DFT results

CaCuSnZn2 [Fmm2, no. 42] | HISS+SOC | computed band gap E_g 0.00 eV
LiLuTe2 [P3m1, no. 156] | HSE | computed band gap E_g 2.09 eV